- amorphous Ga-Zn oxide (Ga:Zn = 2:1), O atom (neighbours Ga at 1.86 Å (which has 4 O), Ga at 1.87 Å (4 O), Ga at 1.89 Å (5 O)), defect-free, quenched sample 5, 1 eV broadening, energy scale calibrated to ZnO's measured peak: r²SCAN with a full core hole (remark: such values missed their lab check; a learned potential made the glass) E_onset (O K-edge, σ = 0.25 Mb) 533.36 eV, center of gravity of the O K-edge absorption from 528 to 548 eV 539.08 eV, position of the 1st of 2 absorption peaks at the O K edge 534.8 eV, O K-edge NEXAFS peak energy (2nd peak out of 2) 537.6 eV
- BAs (F4̄3m, #216), pure shear stress on the (111) plane in the [11̄0] direction: PBEsol true shear stress at a shear strain of 21% 18.0 GPa, true shear stress at a shear strain of 24.5% 19.2 GPa, true shear stress at a shear strain of 28% 19.9 GPa, true shear stress at a shear strain of 31.5% 20.1 GPa, true shear stress at a shear strain of 35% 19.8 GPa, true shear stress at a shear strain of 38.5% 19.1 GPa
- COOH adsorbed on Ru(0001) precovered with 2.9 tmm per nm², 1.02 nm² cell, tmm: trimethylenemethane: r²SCAN+rVV10//rev-vdW-DF2 (remark: the same calculation in rev-vdW-DF2 missed its lab check on clean surfaces) E_f [H₂O(g)/CH₄(g)/H₂(g) reference] 1.46 eV, coverage-induced change in adsorption energy from the clean surface (positive if weaker) 0.36 eV
- OH-terminated α-cristobalite SiO₂(101) with 4.9 OH nm⁻² as single silanols, reaction O-Ga(NMe2)2* + NH3 → O-Ga(NH2)(NMe2)* + HNMe2 (co-reactant's ligand exchange; following O-H* + Ga(NMe2)3 → O-Ga(NMe2)2* + HNMe2; the grafted Ga is bonded to one O and one OH of the surface), periodic cell with a 1.63 nm² cross section: r²SCAN+rVV10 (remark: includes a rearrangement of the surface) zero-point vibrational energy (ZPVE) correction to the adsorption energy prior to reaction 0.13 eV
- [TiF(OH)₄]⁻ + e⁻ ⇌ [TiF(OH)₄]²⁻ (aq): LC-ωPBE-D3(BJ)/SMD//B3LYP-D4 with no outer waters and a literature proton hydration energy (remark: the same calculation in ωB97M-V/SMD missed its lab check; the method's mean absolute error on like measurements is 0.44 V) standard reduction potential vs. SHE -1.47 V
- non-polar orthorhombic (Pbcn) Hf0.5Zr0.5O2 with Sc on 6.25% of the cation sites and W on 3.12% of the cation sites, stress-free, one quasi-random Zr15Hf14Sc2WO64 cell: HSE06 on r²SCAN+rVV10 geometries (remark: not checked against measurements) computed bandgap (counting any defect levels) 4.51 eV
- amorphous indium gallium oxide with an atomic In:Ga ratio of 1:2, Ga atom (neighbours O at 1.82, 1.88, 1.91 and 1.92 Å; nearest metal Ga at 2.99 Å; 2.25 Å from the defect) at an O vacancy (charge +2; the missing O was bonded to 3 Ga; nearest metals Ga at 2.0 Å, Ga at 2.1 Å, Ga at 2.2 Å, In at 3.2 Å and Ga at 3.7 Å): LAK ΔSCF on r²SCAN geometries (remark: not checked against measurements; a learned potential made the glass; includes a lasting rearrangement of the glass; without the cell's charged background, about 0.2 eV higher per unit of positive charge) XPS chemical shift ΔE_b of the Ga 2p level relative to its mean in the defect-free film 0.89 eV
- ClF₃ on clean Ti(0001), coverage 0.84 per nm², reacted: split into Cl (on Ti) and 3 × F (on Ti), 3 Cl-F bonds opened: vdW-DF2 shortest Cl-Ti bond length between adsorbate and surface 2.53 Å
- the reaction Ti(CH3)Cl3* + AlH2* → Ti(CH3)Cl2* + AlH2Cl* on Al-terminated Al3Ti(110): harmonic transition-state theory on RPBE//rev-vdW-DF2 log10 of the site-normalized forward rate constant in s⁻¹ at unit coverages, 200 °C 8.9, log10 of the site-normalized forward rate constant in s⁻¹ at unit coverages, 300 °C 9.5, log10 of the site-normalized forward rate constant in s⁻¹ at unit coverages, 400 °C 10.0, log10 of the reverse reaction rate per site in s⁻¹ at unit coverages and 300 °C 8.2
- NMe3 adsorbed on bare monoclinic HfO2(-111), coverage 0.76 per nm², intact: r²SCAN+rVV10 shortest N-Hf bond length between adsorbate and surface 2.50 Å, largest change in C-N bond length on adsorption 0.030 Å
- short-circuited Ni(111)/Pca2_1-Hf₀.₅Zr₀.₅O₂(001)/Ni(111) heterostructure, single-domain ordered-alloy film of 8 cation layers, abrupt interfaces, fcc-Ni coherently strained to the film, cubic fluorite as the polarization reference: LDA on r²SCAN+rVV10 geometries (remark: not checked against measurements) E_z in the film (+z along the out-of-plane polarization) 3.8 MV/cm
- CaAu₂ (Imma, #74): RPBE + Boltzmann transport (remark: the same calculation in r2SCAN missed its lab check) electron-phonon resistivity at 673 K along [100] 27.0 uOhm cm, ρ_b(673 K), phonon-limited 55.1 uOhm cm, ρ_ph along the c axis at 673 K 33.5 uOhm cm, phonon-limited electrical resistivity at 673 K, averaged over directions 35.3 uOhm cm
- homogeneous gas reaction in which MoI₄ and SiH(CH₃)₃ swap ligands to yield MoHI₃ and SiI(CH₃)₃: ωB97X-D3(BJ) reacting Mo-I bond length in reactant 1 2.53 Å, Mayer bond index for the Mo-I bond that reacts in the first reactant 1.28, atomic charge of Mo in the first reactant from Hirshfeld population analysis 0.34 e, Si–H interatomic distance for the bond undergoing reaction in the second reactant 1.49 Å, Si–H Mayer bond order in the second reactant (reacting bond) 0.94, Hirshfeld charge on Si in the second reactant 0.36 e
- beta-Ga₂O₃, H-Li pair (Hᵢ–Li_Ga), charge 0, spin 1/2, on the Ga site with 4 O at a mean 1.84 Å, about C1 symmetry, nucleus: Ga with 6 O at 1.92 to 2.08 Å, 2.0 Å from the atom with the most spin: HSE06 net spin within the atom's Voronoi cell -0.006 electrons, s-orbital spin population in the atom's PAW sphere -0.003 electrons, p-orbital spin population in the atom's PAW sphere -0.006 electrons
- GaAs, Ir-for-Ga substitution, charge 0, spin 1, about Cs symmetry, nucleus: As with 4 Ga at 2.45 to 2.46 Å, 6.19 Å from the atom with the most spin, mean of 4 alike: r²SCAN on HSE06 geometries (remark: the ground state is unsure; the isotropic part lacks core polarization; in a test radical the isotropic part was over 25% off the all-electron value) ⁷⁵As isotropic hyperfine coupling constant a_iso 35.4 MHz, ⁷⁵As anisotropic hyperfine constant b (A∥ = a + 2b) 3.72 MHz
- amorphous phase of In-Ga-Zn-O with 2:2:1 cation stoichiometry, hydroxyl's O at interstitial H (charge +1): LAK on r²SCAN geometries (remark: such values missed their lab check; a learned potential made the glass; some sites include a lasting rearrangement of the glass) ¹⁷O NMR quadrupolar coupling magnitude abs(C_Q), averaged over 33 sites 5.63 MHz, smallest absolute ¹⁷O quadrupole coupling constant C_Q among 33 sites 2.82 MHz, highest absolute value of C_Q(¹⁷O) across 33 sites 7.25 MHz, ¹⁷O C_Q magnitude std. dev. (1σ, 33 sites) 0.91 MHz
- α-Al₂O₃, Si-C pair (Si_Al–C_O), charge +1, spin 1, about C1 symmetry, nucleus: Al with 5 O at 1.81 to 1.99 Å and 1 C at 2.18 Å, 2.18 Å from the atom with the most spin: DD-PBE0 on HSE06 geometries (remark: the isotropic part lacks core polarization) ²⁷Al isotropic hyperfine coupling constant 27.1 MHz, ²⁷Al anisotropic hyperfine constant b (A∥ = a + 2b) 6.38 MHz
- gas-phase ion-pair formation e⁻ + ZrCl3(hmds) → ZrCl2(hmds)⁺ (rearranged) + Cl⁻ + e⁻, hmds: bis(trimethylsilyl)amido: r²SCAN-D4//ωB97X-D3(BJ) (remark: not checked against measurements) thermochemical threshold at 0 K 7.01 eV
- elementary step CH₃N(C)CH₂C(CH₃)O* + * → CH₃N(C)CH₂C(CH₂)O* + H* on Ni(111): RPBE//rev-vdW-DF2 forward barrier E_a,fwd, referenced to the adsorbed reactant 0.55 eV
- SiH₂I₂/C54-TiSi₂(111) (Si termination, I precoverage 5.9 nm⁻²), simulation cell of 1.36 nm² in the surface plane: optB88-vdW//rev-vdW-DF2 (remark: the same calculation in rev-vdW-DF2 missed its lab check on clean surfaces; the layer has a lower arrangement that the search missed) adsorption energy (negative values indicate binding) -0.66 eV
- gaseous NbF4(OtBu), name: (tert-butoxo)tetrafluoroniobium: binary-encounter-Bethe (BEB) theory on G0W0 levels//ωB97X-D3(BJ) (remark: not checked against measurements) k_iz (Maxwellian, T_e = 2 eV) 1.2e-16 m³/s, k_iz (Maxwellian, T_e = 3 eV) 1.6e-15 m³/s, k_iz (Maxwellian, T_e = 5 eV) 1.5e-14 m³/s, k_iz (Maxwellian, T_e = 10 eV) 1.1e-13 m³/s
- amorphous phase of In-Ga-Zn-O with 1:4:1 cation stoichiometry, Ga atom (bonded to 4 O; 3.03 Å from the defect) at an O vacancy holding one H (charge +1; as H on metal; the missing O was bonded to 1 In and 2 Ga; nearest metals Ga at 2.0 Å, In at 2.1 Å, Ga at 2.2 Å, Ga at 3.1 Å and In at 3.6 Å): r2SCAN (remark: such values missed their lab check; a learned potential made the glass; the sign means little, as η is near 1) ⁷¹Ga quadrupole coupling C_Q (eQV_zz/h) -13.7 MHz, EFG tensor asymmetry 0.99
- IrSi (Pnma), Os on Si's site, rich limits set by the pure elements or spontaneous vacancies, ignoring other compounds: optB86b-vdW on r²SCAN geometries (remark: not checked against measurements) defect formation energy of dissolved Os, Ir-rich chemical potentials, bulk Os reference 2.36 eV, defect formation energy of dissolved Os, Si-rich chemical potentials, bulk Os reference 3.65 eV
- NbC (Fm3̄m, #225), vacancy-assisted Mn migration, Nb-substitutional, in a pair with V_Nb, rich limits at Δμ_i = 0 or zero vacancy formation energy, whichever is reached first, without other compounds: optB86b-vdW on r²SCAN geometries (remark: the same calculation in r2SCAN missed its lab check; diffusion in real samples may be far faster) Nb-rich activation energy for diffusion via equilibrium vacancies 7.75 eV, C-rich activation energy for diffusion via equilibrium vacancies 7.63 eV
- single Sn adatom at a triangular-microfacet step edge (B step) on the (111) face of Pt: r²SCAN+rVV10 (remark: this method missed its lab check on metal adatoms; the slab's magnetism may be an artefact) step-foot adsorption energy, E_ads = E(slab+atom) − E(slab) − E(atom) -5.889 eV
- the aqueous cleavage of the Si-H bond of Si-H at a corner of a ten-atom cage cut from silicon and capped with H, as on a (111) face (a cluster model of silicon) by HF with H3O⁺, 3 further explicit waters, etchant at 1 mol/L, its parts already together, direct path with no adduct: PBE0-D3(BJ)/SMD//B3LYP-D4 (remark: this method missed its lab check) activation free energy at 25 °C (largest rise from the reactants or any earlier minimum) 136.9 kJ mol⁻¹, base-10 logarithm of the per-bond Eyring rate in s⁻¹ at 25 °C and a pre-associated etchant concentration of 1 mol L⁻¹ -11.2
- HfSiO₄ (I4₁/amd, #141), Ti-Si pair (Ti_Hf–Si_Hf), charge +1, spin 1/2, about C1 symmetry, nucleus: O with 1 Si at 1.68 Å and 1 Hf at 2.16 Å, with the most spin: HSE06 principal component of A(¹⁷O) with the smallest absolute value 67.6 MHz, intermediate-magnitude principal value of the ¹⁷O hyperfine tensor 68.6 MHz, principal component of A(¹⁷O) with the largest absolute value -291 MHz, core correction A_1c to the ¹⁷O Fermi-contact hyperfine coupling 101 MHz
- (001) SnF₄, reaction SnI2* + F* + SiI4(g) → SnI3* + SiFI3(g) at a top Sn atom (originally bonded to 6 F), lateral cell area of 1.65 nm²: ωB97M-V//r²SCAN+rVV10 (remark: not checked against measurements; a state may be metastable) reaction energy ΔE for taking up the ligand -0.46 eV
- a-GeSe, reaction Ge-Ge + H2O → Ge-OH + H-Ge of one molecule with one Ge-Ge bond, selected typical bond: 2.56 Å, target Ge coordination: 1 Se and 2 Ge, leaving Ge coordination: 1 Se and 3 Ge, angles to the bond at the leaving atom: 98°, 128°, 132°: r²SCAN on r²SCAN+rVV10 geometries (remark: not checked against measurements; a learned potential made the glass; other bonds change too; includes a lasting rearrangement of the glass) initial-state energy (molecule next to the bond) referenced to the free gas and the bare glass 0.10 eV
- wurtzite GaN (P63mc), Li on Ga's site next to P on N's site, in its lowest form at each charge: HSE06 (remark: not checked against measurements) ΔV_rel (q = -2, E_F = E_V) 13.7 Å³, charge-state -2 relaxation volume, Fermi level pinned to the conduction band edge 1.5 Å³, sensitivity of the defect formation energy to biaxial tensile strain in the (001) plane, charge state -2, electron chemical potential at the VBM -234 meV/%, strain sensitivity of the charged-state formation energy at the VBM, q = -2, uniaxial tensile stress along [100], signed per unit tensile strain -80 meV/%
- the reaction MoCl5(g) + 5/2 CH3OH(g) → Mo(s) + 5/2 HCHO(g) + 5 HCl(g): ωB97M(2) with measured sublimation enthalpies (remark: the same calculation in ωB97M-V missed its lab check) reaction enthalpy at 298 K 1.80 eV
- the reaction W(C6H6)2(g) + 12/17 (CH3)3CNH2(g) → W(s) + 42/17 chd(g) + 6/17 N2(g), chd: 1,3-cyclohexadiene: ωB97M-V with measured sublimation enthalpies (remark: this method missed its lab check) reaction enthalpy at 298 K -0.85 eV